bare W(100), one impact of a neutral 15 eV He atom, incident along the normal, on a line that passes 1.63 Å from W at the top and 1.06 Å from W 1.5 Å below the top, slab at 0 K, depths below the host's highest atom, negative above it
functional: r2SCAN molecular dynamics
remark: one trajectory, not a mean
net potential-energy increase ΔEp after 0.5 fs: 0.04 eV
net potential-energy increase ΔEp after 2.9 fs: 0.16 eV
net potential-energy increase ΔEp after 5.3 fs: 0.46 eV
net potential-energy increase ΔEp after 7.8 fs: 1.17 eV
net potential-energy increase ΔEp after 10.4 fs: 2.70 eV
net potential-energy increase ΔEp after 13.2 fs: 4.64 eV

Si(100)-(2×1):H surface (initially one H per dimer atom) with HCl added at a coverage of 0.8 nm⁻², recoil ejection of H from the surface, kick along the outward normal to the H atom, which has 1 H-Si bond to the surface and lies 0.49 Å below the highest atom, 1.18 nm² cell at 0 K, one trajectory after a recoil of 3.693 eV
functional: r2SCAN molecular dynamics
net potential-energy increase ΔEp after 2.14 fs: 1.10 eV
net potential-energy increase ΔEp after 4.95 fs: 2.48 eV
net potential-energy increase ΔEp after 9.2 fs: 3.11 eV
net potential-energy increase ΔEp after 15.28 fs: 3.37 eV

clean (111) surface of platinum, one impact of a neutral 6.8 eV Xe atom, incident at 45° from the normal, on a line that passes 1.30 Å from Pt at the top and 0.93 Å from Pt at the top, slab at 0 K, depths below the host's highest atom, negative above it
functional: r2SCAN molecular dynamics
remark: one trajectory, not a mean
net potential-energy increase ΔEp after 128.1 fs: 2.87 eV
net potential-energy increase ΔEp after 134.1 fs: 2.66 eV
net potential-energy increase ΔEp after 193.7 fs: 1.90 eV
net potential-energy increase ΔEp after 250 fs: 1.92 eV
net potential-energy increase ΔEp after 305.7 fs: 1.70 eV
net potential-energy increase ΔEp after 361.9 fs: 0.95 eV